Crystal & Space group & Case & Method & Remark & Surface energy [J/m2] & experiment \\
\hline
CdZn3S4 & Amm2 & (010) surface, 9.3 Å film & PET-MAD-S 1.6 (machine-learned potential) & - & 1.43 & - \\
silver(I) carbonate (001) & P2$_1$/m, no. 11 & 4.9-Å-thick slab & SevenNet-l3i5+D3(BJ) (machine-learned potential) & - & 0.54 & - \\
ordered Hf$_{0.5}$Zr$_{0.5}$O$_2$ (100) & Pmmn, no. 59 & 7.1-Å-thick slab & DFT-PBE & doubtful: it includes the strain energy of another functional's geometry & 1.06 & - \\
AgCu$_6$ (001) & C2/m, no. 12 & 11.5-Å-thick slab & PET-OMAD-S (machine-learned potential) & - & 2.08 & - \\
KIn$_3$ (110) & Fm-3m, no. 225 & 10.7-Å-thick slab & DFT-PBEsol & - & 0.19 & - \\
yttrium dodecaboride (001) & Fm-3m, no. 225 & 11.2-Å-thick slab & DFT (LDA) & doubtful: it includes the strain energy of another functional's geometry & 3.99 & - \\
bismuth monophosphide (11-20) & R3m, no. 160 & 8.1-Å-thick slab & DFT-PBEsol & - & 0.48 & - \\
vacancy-ordered double perovskite rubidium hexachlorotellurate(IV) & - & (111) slab, 6.1-Å-thick slab & SevenNet-l3i5 (machine-learned potential) & - & 0.03 & - \\
ordered Rb$_{0.5}$Na$_{0.5}$F (110) & P4/mmm, no. 123 & 5.3-Å-thick slab & DFT-PBEsol & - & 0.10 & - \\
Heusler FeCo2Ge & Fm-3m & (110) surface, 8.0 Å film & DFT-PBEsol & - & 1.90 & - \\
fcc metallic rhodium (001) & - & 5.7-Å-thick slab & WC & doubtful: it includes the strain energy of another functional's geometry & 2.73 & - \\
face-centered tetragonal indium metal (001) & - & 6.8-Å-thick slab & DFT-PBEsol & - & 0.49 & In (I4/mmm): mean surface energy = 0.674 J/m² (high temperature, near melting point) \\
Pt2Mo-type VNi$_2$ (110) & Immm, no. 71 & 10.2-Å-thick slab & DFT-PBEsol & - & 2.57 & - \\
cobalt metal (001) & Fm-3m, no. 225 & 3.5-Å-thick slab & MACE-MPA-0 (machine-learned potential) & - & 2.62 & Co (Fm-3m): mean surface energy = 1.95 J/m² (solid at melting point) \\
CdAl2 & Immm & (100) surface, 13.0 Å film & DFT (LDA) & doubtful: it includes the strain energy of another functional's geometry & 0.89 & - \\
Ca3BN3 & P4/mmm & (110) surface, 7.5 Å film & DFT-PBEsol & - & 0.66 & - \\